* a free-standing (110) film of 8 cation layers cut from tetragonal (P42/nmc) ZrO2, indexed on a 3.6 × 3.6 × 5.2 Å cell, with 2 H2O taken up on each face per 26 Å² cell: HSE06 on r²SCAN+rVV10 geometries (remark: the same calculation in r2SCAN+rVV10 missed its lab check) surface energy σ (mean of both faces, relative to the crystal and free H2O at 0 K) -0.12 J/m2, reaction energy per H$_{2}$O taken up by the bare film (negative if exothermic) -1.494 eV